{"formula": "YGaAl₂", "sg": "P4/mmm", "case": "neutral Yᵢ defect, 32 atoms per supercell", "xc": "vdW-DF2", "density of states within about 0.4 eV of the Fermi level [states/eV per atom]": 0.428}
{"formula": "Th3P4-type La₃Se₄", "xc": "HSE06 hybrid DFT", "density of states within about 0.4 eV of the Fermi level [states/eV per atom]": 0.583}
{"formula": "B2 PdCu", "case": "Ir_Pd defect, 1/16 substitution", "xc": "BEEF-vdW", "remark": "doubtful: the average over energy may be far from the value at the Fermi level itself, and can even change the other way", "density of states within about 0.4 eV of the Fermi level [states/eV per atom]": 1.069}
{"formula": "LaFe", "sg": "P6₃/mmc", "case": "neutral Vac_Fe defect (site 2 of 2), 32 atoms per supercell", "xc": "r2SCAN meta-GGA", "density of states within about 0.4 eV of the Fermi level [states/eV per atom]": 0.946, "spin polarisation near the Fermi level [%]": -17.54, "largest spin moment on one atom [μB]": 2.122}
{"formula": "HfTa2WC4", "sg": "R3m", "case": "V substituting for Hf (site 1 of 2), 25% V", "xc": "r2SCAN meta-GGA", "density of states within about 0.4 eV of the Fermi level [states/eV per atom]": 0.329}
{"formula": "TiAuAl", "sg": "I4mm", "case": "Pb substituting for Al, 1 in 9", "xc": "r2SCAN meta-GGA", "density of states within about 0.4 eV of the Fermi level [states/eV per atom]": 0.542}
{"formula": "Zr₄SiC₂", "sg": "P2₁/m", "case": "neutral Si_C defect, 28 atoms per supercell", "xc": "DFT (PBEsol)", "density of states within about 0.4 eV of the Fermi level [states/eV per atom]": 0.479}
{"formula": "Co₂AlSi₂", "sg": "P-3m1", "case": "As_Si defect, 1/18 substitution", "xc": "r2SCAN meta-GGA", "density of states within about 0.4 eV of the Fermi level [states/eV per atom]": 0.300}
{"formula": "TiZr8", "sg": "P6/mmm", "xc": "DFT (PBEsol)", "density of states within about 0.4 eV of the Fermi level [states/eV per atom]": 1.101}
{"formula": "Ta₃NbMo₄", "sg": "P4/mmm", "xc": "r2SCAN+SOC", "density of states within about 0.4 eV of the Fermi level [states/eV per atom]": 0.698}
{"formula": "W₃MoC₄", "sg": "P-6m2", "case": "neutral Vac_C defect (next to 3 Mo and 3 W), 32 atoms per supercell", "xc": "revTPSS", "density of states within about 0.4 eV of the Fermi level [states/eV per atom]": 0.250}
{"formula": "TiMoS2Se2", "sg": "P3m1", "xc": "HSE12", "density of states within about 0.4 eV of the Fermi level [states/eV per atom]": 0.098}
{"formula": "Sr₂CaPt₄Ga₃", "sg": "C222", "case": "Co_Pt defect (site 3 of 3), 1/12 substitution", "xc": "HSE03", "density of states within about 0.4 eV of the Fermi level [states/eV per atom]": 0.404}
{"formula": "La₂Ru₃Ni", "sg": "R-3m", "case": "neutral Vac_Ni defect, 24 atoms per supercell", "xc": "r2SCAN meta-GGA", "density of states within about 0.4 eV of the Fermi level [states/eV per atom]": 0.852}
{"formula": "SrRu₂SiP", "sg": "I4mm", "case": "Cu_Ru defect, 1/10 substitution", "xc": "DFT-LDA", "density of states within about 0.4 eV of the Fermi level [states/eV per atom]": 0.388}
{"formula": "Hf₃Pt₂PdZnIn₂", "sg": "Cm", "xc": "r2SCAN meta-GGA", "density of states within about 0.4 eV of the Fermi level [states/eV per atom]": 0.335}